- AlIn3Sb2Te6 in C2/m: GGA-PBEsol highest zone-center phonon frequency of the computed cell 194.3 cm-1, mixing energy relative to InSbTe2 and InAlTe2 in the R-3m structure 9.791 meV atom⁻¹
- TiNbMoSi5 in P4/mmm, on the lattice of TiNbMoAl5: DFT-LDA theoretical energy band gap 0.00 eV
- InNiLa2C in P4/mmm: HISS mean atomic volume 22.6 Å^3/atom
- SnTiSr2O6 in I4/m: MACE-MPA-0 (machine-learned potential) (remark: doubtful: the cell and its end members may not have kept one structure) mixing energy relative to SrTiO3 and SrSnO3 in the I4/mcm structure 1.340 meV atom⁻¹
- MoAs2 in C2/m, strained +4.5% in shear between [001] and [010]: HSE mean density of states in a window of roughly ±0.2 eV centred on EF 0.155 states/eV per atom, strain energy Es 7.212 meV atom⁻¹, shear stress τ 3.045 GPa
- TiS in P-6m2, +1.5% shear strain between [1-100] and [0001]: HSE theoretical energy band gap 0.00 eV
- Al5In2P3As4 in R3m: HSE theoretical min. direct gap 1.797 eV
- Al2B in P63/mmc, at the lattice parameters of Al2C: GGA-PBEsol theoretical energy band gap 0.00 eV